{"compound": "N-decorated Σ9 (221)[11̄0] symmetric tilt grain boundary in fcc Ir", "system": "interstitial site, solute coverage 1.13 atoms/nm²", "method": "r²SCAN", "minimum N-Ir distance [Å]": 2.04, "Bader-analysis charge state of the nitrogen solute (negative = electrons gained) [e]": -0.90, "solute-induced expansion normal to the boundary (relative to the clean boundary) [Å]": 0.04}